Within r2SCAN+rVV10, monoclinic CsLiSnS2 (cesium lithium tin sulfide) (space group C2/m, No. 12) is found to have an average electron effective mass of 0.46 mₑ.
K2PuF6 (space group Immm) was studied in r²SCAN, where its average electron effective mass equals 15.00 mₑ.
monoclinic Rb2PbSn2Se4 (rubidium lead tin selenide) (space group C2/m, No. 12) was studied in r2SCAN+rVV10, where its average electron effective mass equals 0.38 mₑ.
monoclinic Li2PdO3 (lithium palladium oxide) (space group C2/m, No. 12) was studied in r²SCAN, where its average electron effective mass equals 1.50 mₑ.
Within r2SCAN+U, triclinic MgFe2P2O8 (space group P1, No. 1) is found to have an average electron effective mass of 44.00 mₑ.
orthorhombic Rb3AlSb2 (rubidium aluminum antimonide) (space group Ibam, No. 72) was studied in r2SCAN+rVV10, where its average electron effective mass equals 0.19 mₑ.
Within r2SCAN+rVV10, orthorhombic Rb2SrCl4 (rubidium strontium chloride) (space group Pbam, No. 55) is found to have an average electron effective mass of 0.50 mₑ.
Within r2SCAN+rVV10, triclinic C11H10N2O4 (space group P-1, No. 2) is found to have an average electron effective mass of 4.60 mₑ.
Within r²SCAN, hexagonal CsV3O12Te2 (space group P63, No. 173) is found to have an average electron effective mass of 16.00 mₑ.
Within r²SCAN, K2Ti2Sn2O7 (space group P-3m1) is found to have an average electron effective mass of 1.20 mₑ.
tetragonal In2SnTe4 (indium tin telluride) (space group P-42m, No. 111) was studied in r2SCAN+rVV10, where its average electron effective mass equals 0.35 mₑ.
Within HSE, monoclinic NiVO4 (nickel vanadium oxide) (space group C2/m, No. 12) is found to have an average electron effective mass of 0.69 mₑ.
trigonal TlNiMo2O8 (thallium nickel molybdenum oxide) (space group P-3m1, No. 164) was studied in r2SCAN+U, where its average electron effective mass equals 5.90 mₑ.
monoclinic BiSO3F (space group P21/m, No. 11) was studied in r²SCAN, where its average electron effective mass equals 0.91 mₑ.
Within r2SCAN+rVV10, monoclinic K2Tl3Br5 (potassium thallium bromide) (space group C2/m, No. 12) is found to have an average electron effective mass of 1.00 mₑ.
Within r²SCAN, rhombohedral Rb2TlScF6 (rubidium thallium scandium fluoride) (space group R-3, No. 148) is found to have an average electron effective mass of 1.90 mₑ.
orthorhombic Sr4Sn2Se9 (strontium tin selenide) (space group Pbam, No. 55) was studied in r2SCAN+rVV10, where its average electron effective mass equals 0.60 mₑ.
orthorhombic VWO4 (vanadium tungsten oxide) (space group Pna21, No. 33) was studied in r2SCAN+U, where its average electron effective mass equals 1.90 mₑ.
cubic Cs4PaU3S12 (cesium protactinium uranium sulfide) (space group Im-3m, No. 229) was studied in r2SCAN+rVV10, where its average electron effective mass equals 5.00 mₑ.
Within r2SCAN+U, Ba3Mn2O8 (space group R-3m) is found to have an average electron effective mass of 3.00 mₑ.
monoclinic Sr3WN4 (strontium tungsten nitride) (space group C2/c, No. 15) was studied in r²SCAN, where its average electron effective mass equals 0.92 mₑ.
Within r²SCAN, monoclinic Pu3NH5 (space group C2/c, No. 15) is found to have an average electron effective mass of 4.50 mₑ.
C10H16N4Se3 (space group P21) was studied in r2SCAN+rVV10, where its average electron effective mass equals 4.30 mₑ.
Within r2SCAN+rVV10, Rb2CeAcTe4 (space group P2/m) is found to have an average electron effective mass of 29.00 mₑ.